Task: estimate the rev-vdW-DF2//r2SCAN+rVV10 result for the etch step (*O)SiF3 + MeOH(g) → *OH + SiF3(OCH3)(g) (MeOH breaking the last Si-O back bond; once the site has reacted with 1 HF) on α-quartz SiO2(0001) slab at a geminal hydroxyl coverage of 9.7 OH/nm² (1.44 nm² cell) (remark: r2SCAN+rVV10 missed its lab check on barriers).
Answer: activation energy from the adsorbed state 1.18 eV, saddle-point energy relative to the separated-reactant asymptote 0.59 eV, reverse activation energy relative to the adsorbed products 0.69 eV and overall activation energy (maximum energy rise from any state to any later state, desorption included) 1.18 eV

Q: What does r2SCAN+rVV10 give for the reaction Ge2H6 → GeH2(GeH3)* + H* (opening one of the surface's Si-Si bonds) on Si(100)-(2×1), with one H on each dimer atom (1.18 nm² cell) (remark: this method missed its lab check on barriers)?
A: The activation barrier from the adsorbed state is 2.25 eV and the ΔE‡ relative to the separated reactants is 1.90 eV.